{"formula": "TiNi", "sg": "P4/nmm", "xc": "PET-OMat-S (machine-learned potential)", "lowest optical phonon at the zone centre (negative if imaginary) [cm⁻¹]": 144.1}
{"formula": "Fe₃GaSi₂", "sg": "P6/mmm", "xc": "HSE12", "volume [Å³ per atom]": 14.3}
{"formula": "Sn₃Ge₃Se₄Te₂", "sg": "Cm", "xc": "DFT-LDA", "remark": "doubtful: it includes the strain energy of another functional's geometry", "energy of formation [eV per atom]": -0.27}
{"formula": "Sr₂Lu₂Cu₂Se₃S₃", "sg": "Cm", "case": "under uniaxial strain of +3% in the [010] direction", "xc": "DFT-LDA", "calculated band gap [eV]": 1.13}
{"formula": "KCdSbCl6", "sg": "P312", "case": "-3% biaxial strain in the (0001) plane", "xc": "DFT (PBEsol)", "static permittivity": 10.5}
{"formula": "InAl₃P₂As₂", "sg": "Cmm2", "xc": "evGW@r2SCAN", "calculated smallest direct gap [eV]": 2.056}
{"formula": "Lu2B3C", "sg": "Imm2", "xc": "r2SCAN meta-GGA", "density of states within about 0.2 eV of the Fermi level [states/eV per atom]": 0.189}
{"formula": "ordered Mg₀.₅Cd₀.₅Sc", "sg": "Fm-3m", "case": "same cell size and shape as MgSc₂In", "xc": "r2SCAN meta-GGA", "mean distance to the nearest neighbour [Å]": 3.073, "mean distance from the Cd site to its 8 nearest neighbours [Å]": 3.073}
{"formula": "ordered In₀.₅Al₀.₅P", "sg": "R3m", "case": "(11-20) biaxial strain, ε = +1%", "experiment": "In0.5Al0.5P (alloy, F-43m): smallest direct gap = 2.61 eV (film, 6e+17 carriers per cm³, p-type cladding layer in laser structure, photoreflectance)", "xc": "GW (G0W0 from HSE06)", "calculated smallest direct gap [eV]": 2.312}
{"formula": "KPtO6I", "sg": "P312", "case": "-0.75% biaxial strain in the (11-20) plane", "xc": "MACE-MPA-0+D3(BJ) (machine-learned potential)", "energy relative to the unstrained cell [meV/atom]": 0.527, "mean in-plane stress, positive in tension [GPa]": -0.743}
{"formula": "W₂RhCuAl₈", "sg": "P312", "xc": "r2SCAN+rVV10", "density of states within about 0.4 eV of the Fermi level [states/eV per atom]": 0.477}
{"formula": "SrMgAgSn₂", "sg": "I-4m2", "case": "under uniaxial strain of +1.5% in the [001] direction", "xc": "r2SCAN meta-GGA", "mean transverse strain [%]": -0.389}